Computed values

Within r2SCAN meta-GGA, a vacancy on the Zn sublattice neighboring a substitutional Mg impurity at the Zn site in InGaZnO4 [P2/m, no. 10] (Ga and Zn ordered in rows, charge -2, atom: Mg with 5 O at 1.96 to 2.08 Å, part of the defect) is found to have a QTAIM atomic charge of Mg in the ground state of 1.68 e. an O vacancy in amorphous In-Ga-Zn oxide (In:Ga:Zn = 4:1:1) (174-atom sample no. 6) was studied in DD-PBE0 + transition-state theory with r2SCAN prefactors (remark: a learned potential made the glass; not checked against measurements), where its log10 D (cm²/s) at 100 °C, q = +2 equals -14.5, its log10 D (cm²/s) at 200 °C, q = +2 equals -11.6, its log10 D (cm²/s) at 300 °C, q = +2 equals -9.8 and its log10 D (cm²/s) at 400 °C, q = +2 equals -8.6. Within rev-vdW-DF2, an adlayer of iPr-dad on Ni(111) (1.32 nm² cell, iPr-dad: 1,4-diisopropyl-1,4-diazabutadiene) (remark: not checked against measurements; a forced packing, past saturation) is found to have an average E_ads at 3.0 adsorbates/nm², negative for exothermic adsorption of -0.82 eV. gaseous IrI3⁺ (quartet, cation of: iridium triiodide) was studied in B2GP-PLYP-D3(BJ)//ωB97X-D3(BJ) (remark: a ground state's spin is unsure), where its electronic energy difference E(doublet) − E(quartet) equals 0.13 eV. Within r2SCAN meta-GGA, wurtzite ZnO alloyed with Mg at 58.3% of the cation sites (zero external stress, single Mg28Zn20O48 SQS cell, concerted ferroelectric switching via layered hexagonal geometry) (remark: the same calculation in r2SCAN+rVV10 missed its lab check; real films switch at far lower fields) is found to have an intrinsic coercive field from the maximum slope of the switching path, forward of 9.0 MV/cm and a backward intrinsic coercive field (maximum-slope estimate from the switching path) of 9.1 MV/cm. Within r2SCAN meta-GGA, a free-standing 1.04 nm thick (100) film of RuAl [Pm-3m] (7 atomic layers, both faces Al-terminated, with 5.6 H atoms/nm² adsorbed in an ordered layer on the top face, 300 K, current along [010]) (remark: not checked against measurements) is found to have a ballistic conductance normalised to width of 10.3 G₀/nm, a G_ballistic/A of 0.765 ×10¹⁵ S/m², a ballistic conductance per unit area normalised by its bulk value of 0.604, an electrical conductivity normalized to the bulk value for the same constant relaxation time of 0.512 and a fraction of the adsorbate-free film's ballistic conductance along the same lattice direction of 1.01. Within rev-vdW-DF2//r2SCAN+rVV10, the reaction Si* + F* + Ga(NMe2)3(g) → Si(NMe2)* + GaF(NMe2)2(g) at a top Si atom (originally bonded to 3 O and 1 F) on a-SiO2 surface, F surface density 4.1 nm⁻² (surface unit cell of 1.45 nm²) (remark: not checked against measurements; a state may be metastable; one patch of a glass that a learned potential made) is found to have an energy change on ligand uptake of -0.02 eV. Within r2SCAN on r2SCAN+rVV10 geometries, one Ne atom in porous organosilicate glass (SiCOH) with two methyl groups to three Si (modelled as Si27C18O45H54) (at one cell's lowest site, centred 2.98 Å from the nearest atom of the undisturbed glass, closest contact Ne to H 2.98 Å) (remark: not checked against measurements; the glass is a bond-switching model) is found to have a solution energy E_sol (gas-phase reference, negative = bound) of -0.05 eV. Within HSE06 hybrid DFT, a vacancy on the Si sublattice neighboring a substitutional Ge impurity at the Si site in 3C-SiC [F-43m, no. 216] (lowest-energy state along the hop path) (remark: not checked against measurements) is found to have a lowest eigenvalue of the elastic dipole tensor in charge state 0 (positive for lattice expansion) of -24.3 eV, a median of the three elastic dipole tensor eigenvalues for the defect with charge 0 (positive when the crystal tends to expand) of -11.8 eV and a maximum eigenvalue of the elastic dipole tensor Pij for q = 0 (positive = expansive) of 7.8 eV. The reaction Ge2H6(g) → GeH3* + GeH3* (dissociative adsorption; GeH3 goes to the Ga atom and GeH3 to the Si atom) at the two atoms of one dimer (bare Si and bare Ga) on otherwise H-passivated Si(001)-2×1 surface (surface cell area 2.36 nm²) was studied in HSE06-D3(BJ)//r2SCAN+rVV10 (remark: not checked against measurements), where its adsorption energy before reaction (negative if bound) equals -0.74 eV and its E_rxn (product vs. separated reactants) equals -1.23 eV. The reaction MoCl5 → MoCl4* + Cl* at a full inhibitor layer of methanethiol (bound by MeSH + OH* → CH3S* + H2O; 4.5 per nm²) on amorphous Al2O3 with 7.2 OH per nm² (1.11 nm² cell, gas at 10 Pa) was studied in transition-state theory on HSE06-D3(BJ)//r2SCAN+rVV10 (remark: not checked against measurements; from a constrained structure, not a true saddle; in the adsorbed product the ligand only bridges to the surface; one patch of a glass that a learned potential made; the product can fall back, so it assumes a further step that takes 1 s; the slab has a lower form; with estimated vibrations), where its base-10 logarithm of the per-site net rate in s⁻¹ at 250 °C, assuming no competing reactions equals -14.3, its base-10 logarithm of the per-site net rate in s⁻¹ at 400 °C, assuming no competing reactions equals -14.0 and its base-10 logarithm of the per-site net rate in s⁻¹ at 550 °C, assuming no competing reactions equals -13.9. rutile TiO2 ((001) film strained 25% of the way to the lattice of IrO2, space group P42/mnm) was studied in G0W0@PBEsol on r2SCAN+rVV10 geometries (remark: not checked against measurements), where its calculated bandgap equals 3.57 eV.